DFT results

ωB97M-V/SMD//B3LYP-D4 with no outer waters predicts that aqueous [TiF7]³⁻ (pentagonal bipyramidal, singlet) has a lowest Wiberg bond order from Ti to F of 0.50 and a highest Wiberg bond order from Ti to F of 0.61.

ωB97M-V/SMD//B3LYP-D4 with no outer waters gives TiF4(H2O)2⁻ (aq) (octahedral, one unpaired electron) a lowest Wiberg bond order from Ti to F of 0.53, a highest Wiberg bond order from Ti to F of 0.59 and a Wiberg bond order from Ti to water of 0.21.